Mo3InS3 (0001) [No. 176], 6.6-Å-thick slab
functional: DFT (r2SCAN)
workfunction: 4.53 eV

InGa2Al2N5 (110) [No. 107], 8.6-Å-thick slab
functional: hybrid DFT (HSE06)
valence band maximum below the vacuum level: 4.89 eV

Mn2FeGa [Fm-3m]
functional: HSE12
calculated band gap: 0.00 eV

Ti6RuAlC4 [No. 187], Si atom occupying an Al lattice site (SiAl), 1 in every 4 substituted
functional: DFT-PBEsol
ΔE_sub: -0.57 eV

IrSbP (010) [No. 14], 6.2-Å-thick slab
functional: TM
electron affinity χ: 4.52 eV

MgHfFe4 [F-43m], neutral Fe-on-Hf antisite, 24-atom cell
functional: DFT-PBEsol
density of states within about 0.4 eV of the Fermi energy: 0.855 states/eV per atom
spin polarisation of the electronic states near the Fermi level: 5.25 %
total spin moment ms of the cell: 26.59 Bohr magnetons
highest spin moment of any atom: 2.595 Bohr magnetons

BaMg, (101) film, about 12 Å thick, with La for the outermost Ba
functional: LDA (VWN)
density of states within about 0.2 eV of the Fermi energy: 1.237 states/eV per atom

Ag2PdSn [No. 187], Li atom occupying a Pd lattice site (LiPd), 1 in every 9 substituted
functional: DFT-PBEsol
ΔE_sub: -0.80 eV